compound, case, method, remark, ¹¹⁵In NMR quadrupolar coupling parameter C_Q [MHz], electric-field-gradient (EFG) asymmetry η
amorphous InGaZnO4 generated with a cooling rate of 270 K/ps, "In atom (bonded to 6 O; 3.88 Å from the defect) at an O vacancy holding one H (charge +1; as H on metal; the missing O was bonded to 2 In and 2 Ga; nearest metals Ga at 1.8 Å, In at 2.1 Å, Ga at 2.3 Å, In at 2.5 Å and In at 3.6 Å)", r²SCAN, "such values missed their lab check, which had only other elements; a learned potential made the glass", 228, 0.60